Computed values

Calculations on polar HfO₂ (Pca2_1, No. 29) with 12.5% overall cation-site La occupancy built up by successively filling adjacent cation layers parallel to the bc plane and 3.12% of the O positions left empty to compensate (no applied stress or strain, modeled with a Hf₂₈La₄O₆₂ cell) with r2SCAN+rVV10 (remark: not checked against measurements) yield an arithmetic mean of the Voigt and Reuss bulk moduli of 210 GPa and an arithmetic mean of the Voigt and Reuss shear moduli of 95 GPa.

With r2SCAN+rVV10, we obtain for monoclinic (P21/c) ZrO2 with Y on 3.12% of the cation sites and Cl on 1.56% of the anion sites (stress-free, one quasi-random Zr31YO63Cl cell) (remark: not checked against measurements) an arithmetic mean of the Voigt and Reuss bulk moduli of 168 GPa and an arithmetic mean of the Voigt and Reuss shear moduli of 94 GPa.

With HSE06, we obtain for polar orthorhombic (Pca21) Hf₀.₂₅Zr₀.₇₅O₂ with La on 12.5% of the cation sites and compensating vacancies on 3.12% of the O sites (fully relaxed, single Zr₂₁Hf₇La₄O₆₂ SQS) (remark: not checked against measurements; the polar phase is strongly distorted) an arithmetic mean of the Voigt and Reuss bulk moduli of 175 GPa and an arithmetic mean of the Voigt and Reuss shear moduli of 80 GPa.

With PBEsol, we obtain for polar orthorhombic (Pca21) ZrO₂ with Tb on 12.5% of the cation sites and compensating vacancies on 3.12% of the O sites (fully relaxed, single Zr₂₈Tb₄O₆₂ SQS) (remark: not checked against measurements; a more distorted form of the stress-free polar phase is lower) an arithmetic mean of the Voigt and Reuss bulk moduli of 201 GPa and an arithmetic mean of the Voigt and Reuss shear moduli of 85 GPa.

Calculations on polar o-Hf₀.₅Zr₀.₅O₂ co-doped with cation-site Y (3.12%) and anion-site F (1.56%) (fully relaxed, single Zr₁₆Hf₁₅YO₆₃F SQS) with r²SCAN (remark: not checked against measurements) yield an arithmetic mean of the Voigt and Reuss bulk moduli of 211 GPa and an arithmetic mean of the Voigt and Reuss shear moduli of 110 GPa.

With r2SCAN+rVV10, we obtain for Ba-doped, O-deficient tetragonal Hf₀.₂₅Zr₀.₇₅O₂ (P42/nmc) with Ba on 3.12% of cation sites and compensating vacancies on 1.56% of O sites (fully relaxed, single Zr₂₄Hf₇BaO₆₃ SQS) (remark: not checked against measurements; the tetragonal cell is distorted, and is tetragonal only on average) an arithmetic mean of the Voigt and Reuss bulk moduli of 158 GPa and an arithmetic mean of the Voigt and Reuss shear moduli of 49 GPa.

Calculations on Se-substituted polar orthorhombic ZrO₂ (Pca2_1) with Se on 3.12% of the anion sites (no applied stress or strain, modeled with a Zr₃₂O₆₂Se₂ cell) with HSE06 (remark: not checked against measurements) yield an arithmetic mean of the Voigt and Reuss bulk moduli of 192 GPa and an arithmetic mean of the Voigt and Reuss shear moduli of 91 GPa.

With r²SCAN, we obtain for polar orthorhombic Hf₀.₂₅Zr₀.₇₅O₂ with Si substituting for 3.12% of the cations (fully relaxed, single Zr₂₄Hf₇SiO₆₄ SQS) (remark: not checked against measurements) an arithmetic mean of the Voigt and Reuss bulk moduli of 191 GPa and an arithmetic mean of the Voigt and Reuss shear moduli of 96 GPa.